## BiSn2SbSe5 (No. 8)
SevenNet-0 (machine-learned potential) results
remark: without LO-TO splitting
highest Γ-point phonon frequency: 151 cm⁻¹

## Sc2S2Se (No. 71)
MACE-MPA-0 (machine-learned potential) results
remark: without LO-TO splitting
highest Γ-point phonon frequency: 274 cm⁻¹

## In3Ni (No. 136)
r2SCAN results
remark: without LO-TO splitting
highest Γ-point phonon frequency: 226 cm⁻¹

## TaYN2O (No. 26)
SevenNet-l3i5 (machine-learned potential) results
remark: without LO-TO splitting
highest Γ-point phonon frequency: 805 cm⁻¹

## LiMgPdSn-type CoFeCrGe
PBEsol results
remark: without LO-TO splitting
highest Γ-point phonon frequency: 259 cm⁻¹

## Zn2Co5Fe (No. 139)
PBEsol results
remark: without LO-TO splitting
highest Γ-point phonon frequency: 288 cm⁻¹

## Pb2MgS2Se (No. 164)
SevenNet-l3i5 (machine-learned potential) results
remark: without LO-TO splitting
highest Γ-point phonon frequency: 237 cm⁻¹

## Ru5Y6Mg (No. 71)
PBEsol results
remark: without LO-TO splitting
highest Γ-point phonon frequency: 268 cm⁻¹

## Co3NiCu3 (Imm2)
r2SCAN results
remark: without LO-TO splitting
highest Γ-point phonon frequency: 266 cm⁻¹

## La5As4Bi (No. 166)
PBEsol results
remark: without LO-TO splitting
highest Γ-point phonon frequency: 178 cm⁻¹

## TaMo2C (P63/mmc)
PET-OMat-S (machine-learned potential) results
remark: without LO-TO splitting
highest Γ-point phonon frequency: 625 cm⁻¹

## SrCa3Zn2 (P4/mmm)
PET-OMAD-S (machine-learned potential) results
remark: without LO-TO splitting
highest Γ-point phonon frequency: 175 cm⁻¹

## Cu2GeSSe2 (No. 44)
PET-MAD-S 1.6 (machine-learned potential) results
remark: without LO-TO splitting
highest Γ-point phonon frequency: 299 cm⁻¹

## VGdO3 (No. 62)
PBEsol results
remark: not the ground state; without LO-TO splitting
highest Γ-point phonon frequency: 543 cm⁻¹

## Bi2BaLi4 (No. 166)
PBEsol results
remark: without LO-TO splitting
highest Γ-point phonon frequency: 353 cm⁻¹

## CaSr5O6 (No. 12)
PBEsol results
remark: without LO-TO splitting
highest Γ-point phonon frequency: 434 cm⁻¹

## W3Nb4 (No. 8)
PET-OMAD-S (machine-learned potential) results
remark: without LO-TO splitting
highest Γ-point phonon frequency: 233 cm⁻¹

## FeYGe2 (No. 166)
MACE-MPA-0 (machine-learned potential) results
remark: not the ground state; without LO-TO splitting
highest Γ-point phonon frequency: 222 cm⁻¹

## InGaF6 (R-3)
PBEsol results
remark: without LO-TO splitting
highest Γ-point phonon frequency: 610 cm⁻¹

## AgNa4Cl5 (No. 166)
PBEsol results
remark: without LO-TO splitting
highest Γ-point phonon frequency: 247 cm⁻¹

## MgIn6Sn2 (P-3m1)
SevenNet-0 (machine-learned potential) results
remark: doubtful: it relaxed to a cell whose proportions differ from the given one's by over 8%; without LO-TO splitting
highest Γ-point phonon frequency: 144 cm⁻¹

## BaSbAsO6 (No. 149)
PBEsol results
remark: without LO-TO splitting
highest Γ-point phonon frequency: 673 cm⁻¹

## InCaClBr2 (No. 63)
PBEsol results
remark: without LO-TO splitting
highest Γ-point phonon frequency: 240 cm⁻¹

## MnCd4S4Se (No. 82)
PBEsol results
remark: without LO-TO splitting
highest Γ-point phonon frequency: 300 cm⁻¹